DFT results

* HfRu₂IrO₈ (Immm, no. 71), substitutional N impurity at the O site (next to 1 Hf and 2 Ru), 1 of 16 replaced: DFT (PBEsol) substitution energy 2.72 eV
* Sn₂GeSiO₈ (Cmm2, no. 35): MACE-MPA-0 (machine-learned potential) energy of formation -1.98 eV/atom
* SiGe₂N₄ (P2₁/m, no. 11), (010) face, film thickness 6.0 Å: PET-OMAD-S (machine-learned potential) surface energy 2.24 J/m2
* L10 FeNi (P4/mmm), (110) surface, 8.7 Å film: AM05 density of states within about 0.2 eV of the Fermi level 0.867 states/eV per atom, spin polarisation near the Fermi level -58.31 %, largest spin moment on one atom 2.939 μB
* PtRh₂Co₃ (P1, no. 1): DFT (PBEsol) density of states within about 0.4 eV of the Fermi level 1.211 states/eV per atom, spin polarisation near the Fermi level -15.16 %, largest spin moment on one atom 1.930 μB
* marcasite chromium diantimonide, (001) face, film thickness 7.8 Å: r2SCAN meta-GGA (remark: not the ground state) density of states within about 0.2 eV of the Fermi level 0.425 states/eV per atom, spin polarisation near the Fermi level 50.29 %, largest spin moment on one atom 3.744 μB
* Ta₂NbVSe₁₆ (I422, no. 97): AM05 net moment 0.03 μB/atom
* hafnium oxide (HfO₂) (P4₂/nmc, no. 137), (100) face, film thickness 7.1 Å: rSCAN (remark: doubtful: it includes the strain energy of another functional's geometry) surface energy 1.27 J/m2